| formula | system | functional | remark | reactive chemisorption energy, gas-phase reference (negative = exothermic) [eV] |
|---|---|---|---|---|
| CF₃COOH on partially silylated alpha-cristobalite SiO₂(101) with 2.4 OSiMe3 and 2.4 OH per nm² | coverage 0.61 per nm², reacted: C3H4O2F3 (with CH3 from the surface, on Si) | HSE06-D3//r2SCAN+rVV10 | not checked against measurements; one of several forms of this termination; other products may be lower | -1.59 |
| HBr precursor or reactant on a fluorinated hexagonal wurtzite ZnO(101̄0) surface with 11.9 fluorine atoms per nm² | coverage 0.75 per nm², reacted: split into Br (on Zn) and H (on O), 1 Br-H bond opened | r2SCAN+rVV10 | not checked against measurements; the surface is metastable, as it has a lower form; other products may be lower | -1.52 |
| Si2H6 adsorbed on bare Ru(0001) | coverage 0.99 per nm², reacted: split into Si2H2 (on Ru) and 4 × H (on Ru), 4 Si-H bonds opened | RPBE | the same calculation in r2SCAN+rVV10 missed its lab check | -4.35 |
| Zr(NMe2)4 adsorbed on TiN(111), with a full layer of O in the places of the next N | coverage 0.68 per nm², reacted: split into ZrC6H18N3 (on O) and C2H6N (on Ti), 1 Zr-N bond opened | vdW-DF2 | not checked against measurements; an idealized termination; other products may be lower | -3.02 |
| B₂H₆ on clean monoclinic HfO₂(1̄11) | coverage 0.76 per nm², reacted: 1 of its B on 1 O, 3 of its H on 1 Hf, 1 of its B on 1 Hf, rearranged, and in the adsorbate 1 B-H bond opened | rev-vdW-DF2//r2SCAN+rVV10 | not checked against measurements; other products may be lower | -1.59 |
| SiH₄ on clean β-Mo₂N(001) | coverage 0.69 per nm², reacted: split into SiH (on Mo) and 3 × H (on Mo), 3 Si-H bonds opened | vdW-DF2 | the same calculation in r2SCAN+rVV10 missed its lab check; the surface is metastable, as it has a lower form; other products may be lower | -1.60 |
| acetone adsorbed on Si(100)-(2×1), with one OH and one H on each dimer, and every OH on the same side of the row | coverage 0.85 per nm², reacted: C3H7O (with H from the surface, on Si) | r2SCAN+rVV10 | not checked against measurements; other products may be lower | -1.71 |
| CF₂ on the (111) face of fluorinated bixbyite Y₂O₃ with 3.1 bridging F/nm² | coverage 0.52 per nm², reacted: split into CF (on O and Y) and F (on Y), 1 C-F bond opened | HSE06-D3//r2SCAN+rVV10 | not checked against measurements; other products may be lower | -3.28 |
| F₂ adsorbed on the clean Mo(110) surface | coverage 0.89 per nm², reacted: split into 2 × F (on Mo), 1 F-F bond opened | rev-vdW-DF2 | the same calculation in r2SCAN+rVV10 missed its lab check | -8.02 |
| SiF₄ + bare rutile SnO₂(110) system | coverage 0.78 per nm², reacted: split into SiF3 (on O and Sn) and F (on Sn), 1 Si-F bond opened | RPBE-D3//r2SCAN+rVV10 | not checked against measurements; depends on the slab's thickness; other products may be lower | -1.50 |
| MoCl5 adsorbed on bare monoclinic ZrO2(-111) | coverage 0.75 per nm², reacted: split into MoCl4 (on O and Zr) and Cl (on Zr), 1 Mo-Cl bond opened | r2SCAN+rVV10 | not checked against measurements; other products may be lower | -3.79 |
| O₂ adsorption on Si₀.₅Ge₀.₅(100), each dimer OH-terminated at Si and H-terminated at Ge, in an alternating (zigzag) arrangement along the row | coverage 0.82 per nm², reacted: 2 of its O on 1 Si, inserted into a surface bond, and in the surface 1 Si-Si bond opened | HSE06-D3//r2SCAN+rVV10 | not checked against measurements; one random arrangement of the alloy; other products may be lower | -2.19 |